- Sr2RhZn2 (space group C2/m): DFT (r2SCAN) field gradient Vzz (Rh) -3.74 ×10²¹ V/m², field gradient's asymmetry (Rh) 0.47
- Hf3Cu2Zn4 (space group C2/m): DFT (r2SCAN) interband ε2 (0.5 eV) 46, interband ε2 (0.75 eV) 19, interband ε2 (1 eV) 17, interband ε2 (1.25 eV) 19, interband ε2 (1.5 eV) 21, interband ε2 (2 eV) 15
- Cs2Mg3NpF12 (space group R-3m): hybrid DFT (HSE06) calculated least direct gap 4.18 eV
- C9H12N2O4 (space group P21): r2SCAN+rVV10 energy above hull 333 meV/atom, cohesive energy 4.62 eV/atom, density 1.52 g/cm³